Computed values

| Formula | Case | Theory | Remark | ΔE$_{rxn}$ (species adsorbed separately) [eV] |
|---|---|---|---|---|
| reaction HI* → H* + I* on Ru(0001) precovered with 3.1 Me-amd per nm² | 1.59 nm² cell, Me-amd: N,N'-dimethylacetamidinate | rev-vdW-DF2 | not checked against measurements | -2.36 |